## diamond cubic Si (Fd-3m), Se on Si's site next to interstitial F, charge +1, C1 symmetry, local vibrational mode: the only one, mainly a stretch of Si-F
r2SCAN meta-GGA results
mode kinetic energy fraction on the defect F: 0.63
fraction of the mode's kinetic energy on a Si atom 1.62 Å from the defect's F atom: 0.37
vibration angle of the defect's F atom from a ⟨111⟩ direction: 8 °

## 4H-silicon carbide (P6$_3$mc, #186), nearest-neighbor $\mathrm{P_{Si}}$–$\mathrm{C_{i}}$ pair, 4H polytype, charge -1, C1 but nearly Cs symmetry, local vibrational mode: the highest of 3, an asymmetric C-C-P stretch
r2SCAN meta-GGA results
mode kinetic energy fraction on the defect C: 0.67
E$_{kin}$(atom)/E$_{kin}$(mode) for one C at 1.45 Å from the defect C: 0.27
mode kinetic energy fraction on the defect P: 0.05
inclination to the c axis of the motion of the carbon atom in the defect: 66 °

## m-hafnium oxide, nearest-neighbor $\mathrm{Nb_{Hf}}$–$\mathrm{N_{i}}$ pair, charge +2, C1 symmetry, local vibrational mode: the only one
r2SCAN meta-GGA results
mode kinetic energy fraction on the defect N: 0.52
modal KE fraction (O neighbour, 1.44 Å from defect N): 0.32
modal KE fraction (O neighbour, 1.49 Å from defect N): 0.12

## alpha-quartz silica (P3$_2$21, #154), nearest-neighbor $\mathrm{Al_{Si}}$–$\mathrm{Mg_{Si}}$ pair, charge -1, C1 symmetry, local vibrational mode: the only one, an asymmetric O-O-Si stretch, in a phonon gap
r2SCAN meta-GGA results
remark: may lie within the host's longitudinal optical band
mode kinetic energy fraction on the defect O: 0.58
fractional contribution to the kinetic energy of the mode from one oxygen atom located 1.52 Å from the defect oxygen: 0.21
fraction of the mode's kinetic energy on a Si atom 1.69 Å from the defect's O atom: 0.16
inclination to the c axis of the motion of the oxygen atom in the defect: 49 °

## beta-silicon nitride (P6$_3$/m, #176), nearest-neighbor $\mathrm{Al_{Si}}$–$\mathrm{C_{Si}}$ pair, charge 0, C1 symmetry, local vibrational mode: the 3rd highest of 3, mostly of atoms other than the defect's C, in a phonon gap
r2SCAN meta-GGA results
remark: may lie within the host's longitudinal optical band
modal KE fraction (N neighbour, 1.36 Å from defect C): 0.30
modal KE fraction (N neighbour, 1.39 Å from defect C): 0.23
modal KE fraction (N neighbour, 1.41 Å from defect C): 0.11
fraction of the mode's kinetic energy on a nearby Si atom (larger contribution of 2 such atoms): 0.07
mode kinetic energy fraction on the defect C: 0.07
mode kinetic energy fraction on the smaller contributor of 2 nearby Si atoms: 0.06